Computed values

Cd3BeSe4 (P-43m); HSE06+D3; theoretical band gap: 2.22 eV